DFT results

DFT-r2SCAN gives YAl$_{7}$N$_{8}$ (Cm) (at 300 K) a lattice thermal conductivity along the a axis of 40 W m⁻¹ K⁻¹, a LTC along the b-axis of 43 W m⁻¹ K⁻¹ and a κ$_{ph}$ ∥ c of 41 W m⁻¹ K⁻¹. r²SCAN+U predicts that BiCo$_{2}$BP$_{2}$O$_{10}$ (P2$_{1}$/m) (at 300 K) has a lattice thermal conductivity along the a axis of 3.5 W m⁻¹ K⁻¹, a LTC along the b-axis of 3.1 W m⁻¹ K⁻¹ and a κ$_{ph}$ ∥ c of 3.6 W m⁻¹ K⁻¹.